Simulation summary

compound	case	theory	remark	core-level N 1s binding-energy shift (relative to N bonded to N and C in gaseous benzotriazole) [eV]
α-cristobalite SiO2(101) with 4.9 single silanols per nm²	N atom (in a molecule with no bond to the surface; bonded to N and C; accepting an H bond from O) of intact adsorbed benzotriazole, coverage 0.61 per nm²	PBEsol ΔSCF on r2SCAN+rVV10 geometries	not checked against measurements	0.29